Compound	Space group	Functional	Valence-band spin splitting [meV]	Valence-band spin-splitting coefficient α [eV Å]	Conduction-band spin splitting [meV]	Conduction band spin splitting parameter α_c [eV Å]
BaSnO₃	R-3, rhombohedral	r²SCAN + spin-orbit coupling	0.00	0.00	0.00	0.00
Cs₂ZnTe₂	Ibam, orthorhombic	r²SCAN + spin-orbit coupling	0.00	0.00	0.00	0.00